Simulation summary

When an oxygen-site vacancy (V_O) in quartz (SiO2) [P3_221, trigonal] (charge +1, spin 1/2, about C1 symmetry, nucleus: O with 2 Si at 1.61 to 1.62 Å, 3.47 Å from the atom with the most spin) is calculated with r²SCAN on HSE06 geometries (remark: this charge is never the stable one), the ¹⁷O NQCC is -5.15 MHz and the net spin within the atom's Voronoi cell is 0.002 electrons.
When a carbon–fluorine defect pair (C_O–F_O) in monoclinic HfO2 [P2_1/c, monoclinic] (charge +2, spin 1/2, on the O site with 3 Hf at a mean 2.08 Å and the O site with 3 Hf at a mean 2.08 Å, about C1 symmetry, nucleus: O with 3 Hf at 2.05 to 2.13 Å, 2.77 Å from the atom with the most spin) is calculated with PBEsol on HSE06 geometries (remark: the sign means little, as η is near 1), the ¹⁷O NQCC is 0.52 MHz.